Relaxed structures from a DFT study of these cases:
- interstitial F in TiTaN2 (I41/amd)
- a neutral N vacancy in TiTaN2 (I41/amd)
- F trapped at a vacancy of N in TiTaN2 (I41/amd)
- a neutral Ta vacancy in TiTaN2 (I41/amd); reconstructed, with one Ti atom moved from its own site to a site of Ta
- F trapped at a vacancy of Ta in TiTaN2 (I41/amd)
- a neutral Ti vacancy in TiTaN2 (I41/amd)
- F trapped at a vacancy of Ti in TiTaN2 (I41/amd)
- F migration by the interstitial mechanism in TiTaN2 (I41/amd)

They can include metastable forms, forms that only their symmetry keeps from distorting, and reference structures, such as a clean host or a free molecule. Many lattices were held, and may come from another functional. Learned potentials proposed many of the starting structures, and made any amorphous part.

A supercell (64 N, 32 Ta and 31 Ti atoms), relaxed in r2SCAN:
127
Lattice="-8.6537 -8.6537 0 8.6537 -8.6537 0 0 -8.6537 8.6664" pbc="T T T"
N -0.001 -15.095 0.015
N -4.378 -10.84 0.018
Ta -2.202 -10.823 0.017
N -0.015 -10.783 0.017
N 4.358 -10.792 0.005
Ta 6.564 -10.741 0.001
Ti 4.263 -8.628 0.027
N -4.362 -6.505 0.02
Ti -0.023 -4.386 0.005
Ti 4.292 -4.361 0
Ti -4.294 -4.311 0.007
N 0.008 -2.208 0.008
Ta 2.169 -10.865 0.05
Ta -2.17 -6.413 0.054
Ta 2.197 -6.44 0.078
Ta -2.076 -17.29 2.119
Ta 2.076 -17.3 2.133
Ti -0.001 -15.238 2.082
N 0.001 -13.011 2.136
Ta 2.17 -12.906 2.147
N -4.387 -8.65 2.121
N 0.002 -8.641 2.12
N 4.392 -8.646 2.147
Ta -2.169 -4.401 2.108
Ta 2.168 -4.411 2.128
Ti -0.003 -2.108 2.1
N -0.001 -17.324 2.163
N -2.184 -15.107 2.182
N 2.178 -15.109 2.176
N -4.326 -12.977 2.151
N 4.326 -12.971 2.151
Ta -2.168 -12.915 2.175
N -6.474 -10.847 2.179
Ti -4.251 -10.835 2.162
N -2.107 -10.799 2.192
Ti 0.017 -10.809 2.202
N 2.124 -10.783 2.219
Ti 4.249 -10.819 2.167
N 6.466 -10.835 2.183
Ta -2.206 -8.697 2.177
Ta 2.211 -8.68 2.167
N -2.12 -6.563 2.221
N 2.116 -6.561 2.231
Ti -4.253 -6.466 2.163
Ti 4.246 -6.467 2.161
Ti -0.001 -6.448 2.179
N 0.001 -4.278 2.173
N 0.016 -15.157 4.221
N -0.006 -19.413 4.267
N -2.181 -17.304 4.32
N 2.181 -17.323 4.316
N 4.28 -15.165 4.27
Ti -6.464 -15.118 4.304
N -4.3 -15.136 4.305
Ti 6.433 -15.121 4.319
N -6.488 -12.993 4.336
N 2.165 -12.969 4.346
N 6.504 -12.976 4.325
N -0.001 -10.863 4.336
N 4.341 -10.864 4.299
N -4.346 -10.771 4.283
Ti -2.198 -10.837 4.301
Ti 2.198 -10.804 4.312
Ta 0.002 -8.677 4.315
Ta 4.288 -8.683 4.337
Ta -4.267 -8.625 4.309
N -0.009 -6.472 4.34
Ta 0.008 -21.568 4.406
Ti -2.174 -19.468 4.378
Ti 2.162 -19.498 4.365
Ta -0.007 -17.265 4.392
Ti -2.12 -15.138 4.364
Ti 2.144 -15.148 4.383
N -2.171 -12.986 4.369
Ta -0.013 -13.048 4.367
Ta 4.343 -13.042 4.355
Ta -4.329 -12.932 4.354
N -2.129 -8.652 4.394
N 2.139 -8.636 4.387
Ti 2.168 -17.269 6.442
Ta -0.005 -15.119 6.432
Ti -2.142 -21.575 6.492
Ti 2.125 -21.567 6.495
N -2.12 -19.458 6.505
Ta 0.03 -19.545 6.462
Ta -4.283 -19.407 6.484
N 2.164 -19.412 6.518
N -4.374 -17.272 6.537
Ti -2.206 -17.34 6.464
N 4.353 -17.327 6.518
N -2.137 -15.177 6.516
N 2.136 -15.169 6.546
N -6.48 -15.128 6.464
Ta -4.274 -15.147 6.488
Ta 4.285 -15.129 6.451
N 6.472 -15.126 6.471
Ti 2.185 -13.062 6.492
N -4.352 -13.015 6.54
Ti -2.179 -13.022 6.504
N 0.005 -12.927 6.538
N 4.346 -12.938 6.531
Ta -4.359 -10.874 6.463
N -2.18 -10.825 6.466
N 2.171 -10.839 6.47
Ta -0.012 -10.699 6.515
N 0.008 -8.65 6.547
Ta -0.008 -6.609 6.531
N -0.008 -21.726 6.56
Ti -6.547 -17.309 6.568
N -0.011 -17.332 6.559
Ti 6.558 -17.304 6.569
N 2.179 -21.704 8.63
Ti 0.022 -21.56 8.634
N -2.126 -17.27 8.645
N 2.132 -17.307 8.635
N 6.456 -17.315 8.648
N -2.153 -12.898 8.606
N 2.131 -12.916 8.616
N -2.161 -21.674 8.652
Ta -6.55 -19.382 8.665
N -6.46 -17.304 8.656
Ti -4.262 -17.342 8.664
Ti 0.007 -17.322 8.66
Ta -6.558 -15.229 8.66
N 0.015 -15.186 8.658
N 4.377 -15.154 8.661
Ta 6.554 -15.229 8.665

A supercell (1 F, 64 N, 32 Ta and 31 Ti atoms), relaxed in r2SCAN:
128
Lattice="-8.6537 -8.6537 0 8.6537 -8.6537 0 0 -8.6537 8.6664" pbc="T T T"
Ti 4.31 -12.945 0.018
Ti 0.026 -12.812 -0.001
N -4.359 -10.878 0.018
Ta 2.191 -10.883 0.017
Ta -2.175 -10.785 0.025
N 4.366 -10.783 0.006
Ti -0.051 -8.689 0.02
N -4.375 -6.508 0.008
Ta 2.208 -6.455 0.003
N 4.362 -6.491 0.044
N 0.01 -2.182 0.016
Ta 2.102 -2.122 0.001
Ta 2.021 -15.303 0.058
N -0.084 -14.79 0.11
N -6.125 -8.724 0.076
Ti -4.135 -8.731 0.06
Ta -2.137 -6.401 0.069
N 0.022 -8.621 2.018
Ta -2.047 -17.288 2.131
N 0.018 -17.295 2.145
Ti 0.01 -15.187 2.137
N -4.326 -12.995 2.148
Ta 2.169 -12.916 2.102
Ti -4.25 -10.827 2.139
Ta -2.179 -8.705 2.109
N 4.397 -8.664 2.113
Ti -4.255 -6.458 2.129
Ta -2.158 -4.395 2.126
Ti 0.003 -2.088 2.081
Ta 2.087 -17.323 2.167
N -2.184 -15.114 2.185
N 2.191 -15.12 2.212
N -0.005 -12.969 2.187
N 4.332 -12.968 2.159
Ta -2.18 -12.923 2.161
N -6.469 -10.848 2.194
N -2.096 -10.811 2.21
Ti 0.047 -10.788 2.174
N 2.157 -10.761 2.188
Ti 4.267 -10.825 2.19
N 6.476 -10.832 2.176
N -4.348 -8.648 2.19
Ta 2.215 -8.617 2.185
N -2.138 -6.564 2.232
Ti -0.027 -6.471 2.158
N 2.111 -6.504 2.174
Ti 4.252 -6.506 2.219
Ta 2.181 -4.386 2.19
N 0.01 -4.291 2.157
Ta 0.017 -8.68 4.145
N 0.016 -19.439 4.231
N -2.196 -17.305 4.312
N 2.168 -17.32 4.345
N 0.001 -15.179 4.258
N 4.323 -15.166 4.286
N -4.325 -15.129 4.326
Ti 6.489 -15.117 4.314
N -2.165 -12.997 4.35
N 2.157 -12.957 4.327
N 6.486 -12.971 4.338
Ti -2.203 -10.854 4.321
N 4.345 -10.857 4.32
N -4.339 -10.767 4.267
N -0.009 -10.849 4.334
Ti 2.183 -10.786 4.3
N -2.157 -8.661 4.324
Ta 4.265 -8.677 4.29
Ti 2.168 -6.534 4.298
Ta -0.001 -21.573 4.375
Ti -2.147 -19.463 4.364
Ta -0.003 -17.317 4.36
Ta 4.348 -17.281 4.361
Ti -2.168 -15.147 4.368
Ti 2.165 -15.13 4.358
N -6.492 -13.029 4.39
Ta -0.002 -13.03 4.395
Ta 4.314 -13.046 4.359
Ta -4.334 -12.919 4.367
Ti -6.476 -10.868 4.377
N 2.137 -8.662 4.444
N -0.003 -6.487 4.391
N -0.109 -8.719 6.18
Ta 0.013 -19.527 6.425
Ti -2.145 -17.329 6.427
Ta -0.028 -15.08 6.442
N -0.003 -21.745 6.544
Ti -2.135 -21.597 6.502
Ti 2.128 -21.603 6.55
N -2.13 -19.463 6.499
Ta -4.273 -19.414 6.503
N 2.148 -19.421 6.499
N -4.369 -17.3 6.523
N 0.027 -17.3 6.536
Ti 2.209 -17.254 6.467
N 4.351 -17.349 6.54
N -6.521 -15.201 6.532
Ta -4.311 -15.186 6.5
N -2.168 -15.171 6.523
N 2.128 -15.146 6.492
Ta 4.299 -15.144 6.489
N 6.468 -15.122 6.453
N -4.341 -13.041 6.547
Ti -2.165 -13.027 6.481
Ti 2.171 -13.022 6.493
N 4.341 -12.955 6.524
Ta -4.373 -10.895 6.452
N 2.187 -10.862 6.468
N -2.184 -10.827 6.464
Ta 0.001 -10.768 6.549
Ti 6.494 -17.297 6.578
N 0.007 -12.925 6.566
Ta 8.618 -15.299 6.653
Ti 2.01 -8.721 6.659
F -8.136 -16.787 8.17
N 2.168 -21.767 8.628
N 0.01 -19.39 8.644
N 2.143 -17.317 8.646
N -2.075 -17.23 8.567
N 0.034 -15.16 8.649
Ti 4.317 -13.017 8.645
N -2.184 -12.908 8.609
N -2.171 -21.631 8.651
Ti 4.301 -17.263 8.653
N 6.466 -17.313 8.661
Ta 6.503 -15.213 8.653
Ti -0.03 -13.006 8.661
N 2.145 -12.941 8.652
Ta -2.09 -10.752 8.656

A supercell (1 F, 64 N, 32 Ta and 31 Ti atoms), relaxed in r2SCAN:
128
Lattice="-8.6537 -8.6537 0 8.6537 -8.6537 0 0 -8.6537 8.6664" pbc="T T T"
Ta 2.107 -15.171 0.011
N 0 -15.116 0.021
Ti 0.04 -12.957 0
Ti 4.303 -12.99 0.028
Ta -2.196 -10.859 0.047
N -4.441 -10.813 0.016
N -0.006 -10.803 0.024
Ti -4.148 -8.664 0.008
N 2.149 -8.696 0.011
Ti 4.306 -8.644 0.017
Ta 6.545 -6.59 0
N 4.391 -6.477 0.039
Ta 2.178 -10.901 0.078
N 0.071 -6.581 0.056
Ta -2.124 -6.45 0.081
F -8.129 -9.18 0.503
Ta 2.03 -17.282 2.026
Ti 8.596 -10.661 2.027
Ta -2.116 -17.293 2.122
Ti 0.012 -15.181 2.097
N -4.356 -12.984 2.14
N -0.03 -13.014 2.141
N 4.341 -12.975 2.149
Ta -2.217 -12.903 2.145
Ta 2.157 -12.919 2.116
N -6.544 -10.798 2.116
Ti -4.277 -10.79 2.075
N 0.014 -8.669 2.133
N 4.383 -8.682 2.112
Ta -2.126 -4.42 2.131
Ta 2.151 -4.352 2.142
N -2.174 -15.106 2.189
N 2.189 -15.107 2.204
Ti 0.081 -10.854 2.185
N 6.455 -10.855 2.177
N -2.091 -10.805 2.235
Ti 4.286 -10.846 2.18
N 2.184 -10.739 2.233
Ta -2.202 -8.716 2.191
N -4.42 -8.63 2.154
Ta 2.225 -8.588 2.196
N -2.16 -6.585 2.23
Ti -4.272 -6.459 2.171
Ti -0.049 -6.492 2.207
N 2.111 -6.473 2.166
Ti 4.263 -6.518 2.196
N 0.008 -4.279 2.158
N -0.06 -17.209 2.485
N 0.016 -19.412 4.234
N -4.4 -10.815 4.194
Ti -2.104 -19.471 4.344
N -2.201 -17.322 4.319
N 2.148 -17.294 4.285
N 4.334 -15.193 4.314
N -4.318 -15.08 4.29
N -0.004 -15.11 4.301
Ti 6.489 -15.082 4.297
N -6.498 -12.975 4.327
N -2.141 -13.001 4.344
Ta 0.031 -12.987 4.339
N 2.168 -12.982 4.349
Ta 4.303 -13.001 4.326
N 6.466 -12.96 4.335
N -0.04 -10.843 4.313
Ti 2.159 -10.829 4.315
N 4.346 -10.802 4.34
Ta 0.014 -8.698 4.324
Ta 4.283 -8.607 4.287
N 0.008 -6.485 4.342
Ti 2.197 -6.487 4.29
Ta -0.029 -21.573 4.413
Ti 2.138 -19.447 4.358
Ti -2.18 -15.177 4.381
Ti 2.182 -15.15 4.374
Ta -4.311 -12.908 4.356
Ti -2.265 -10.836 4.351
Ta -4.296 -8.717 4.353
N 2.144 -8.661 4.396
N -2.138 -8.636 4.39
Ta -0.043 -17.245 4.529
Ti 2.122 -21.574 6.444
N 2.18 -10.857 6.445
Ta -4.353 -10.814 6.399
Ti -2.128 -21.59 6.486
Ta 0.015 -19.565 6.468
N -2.146 -19.449 6.504
N 2.161 -19.437 6.531
N -4.314 -17.327 6.486
Ti -2.115 -17.298 6.456
Ti 2.195 -17.282 6.5
N 4.359 -17.286 6.543
Ta -4.281 -15.171 6.452
N -2.164 -15.165 6.544
Ta -0.041 -15.179 6.508
N 2.107 -15.165 6.478
N -6.465 -15.137 6.47
Ta 4.269 -15.106 6.497
N 6.481 -15.139 6.467
N -4.352 -12.993 6.539
Ti -2.18 -13.037 6.492
N 0.006 -12.982 6.484
Ti 2.203 -13.047 6.542
N 4.361 -12.968 6.514
N -2.169 -10.846 6.476
Ta 0.003 -10.719 6.487
N -0.002 -8.651 6.537
Ti 2.106 -8.67 6.525
Ta 0.017 -6.6 6.542
N -0.006 -21.73 6.575
Ta -4.294 -19.485 6.551
Ti 6.546 -17.32 6.572
N 0.048 -17.383 6.658
N -2.133 -21.695 8.633
N 2.169 -21.697 8.586
Ti -4.292 -21.607 8.643
N 4.345 -19.467 8.645
N -2.08 -17.312 8.649
N -6.133 -17.223 8.561
Ta 2.241 -15.157 8.646
Ti -0.072 -13.162 8.6
N -2.215 -12.937 8.619
N 2.149 -12.919 8.647
N -0.073 -11.185 8.584
Ta 2.006 -10.655 8.605
Ta 6.518 -19.401 8.661
Ti -0.037 -17.268 8.654
N 6.488 -17.326 8.654
N -4.313 -15.142 8.665
